crystal  space group  system  theory  remark  result
delafossite LaCuO2  R-3m  temperature: 300  Boltzmann equation in r²SCAN  -  average lattice thermal conductivity at 300 K (r2SCAN) 15.0 W/(m·K); worst-direction phonon thermal conductivity kph at 300 K (Boltzmann transport, r2SCAN) 12.49 W/(m·K); ratio of maximum to minimum directional lattice thermal conductivity at 300 K from the Boltzmann transport equation with the r2SCAN functional 1.61; average relative linewidth ⟨Γ/ω⟩ at 300 K from the r2SCAN phonon Boltzmann equation 2.57 %; off-diagonal share of the lattice thermal conductivity at 300 K from r2SCAN Boltzmann transport 1.00 %
lead tin arsenide PbSn3As4  Cmmm, orthorhombic  -  r²SCAN  -  ΔEf -0.05 eV per atom
MgSn(BO3)2  R-3  -  DD-r²SCANH with spin-orbit coupling  -  calculated band-gap energy 7.70 eV
La3Cu3Bi4  I-43d  (310) surface  r²SCAN  may be polar  specific surface energy 0.94 J/m2
sodium tantalum nitride NaTa3N5  Cmcm, orthorhombic  (023)-oriented surface  r²SCAN  -  specific surface energy 1.21 J/m2
gold aluminum telluride AuAlTe2  Ibam, orthorhombic  -  r²SCAN+rVV10  -  magnetization M 0.00 μB per atom
FeAlN2  P-4m2  -  r²SCAN  -  compression modulus 190 GPa
K2SrHgSb2  Pmc21  -  HSE  -  calculated band-gap energy 0.49 eV
lanthanum niobium tungsten oxide LaNb11WO29  Cm, monoclinic  -  r²SCAN  -  ΔEf -2.85 eV per atom
ilmenite-type ZnSiO3  -  -  HSE  -  calculated band-gap energy 5.96 eV
AgZn2AlO4  I-42m  -  r²SCAN  -  compression modulus 140 GPa
CsVN2  Fd-3m  -  HSE  -  calculated minimum direct band gap 1.28 eV